Calculated properties

At the r2SCAN+rVV10 level, the removal of one surface atom as CH4(g) on initially bare 4H-SiC(11-20), after adsorbing 11.2 H per nm² (1.07 nm² cell) (remark: not checked against measurements; an upper bound) shows an E_rem, lowest value among the sites found, any ligands sourced from the surface of 4.76 eV.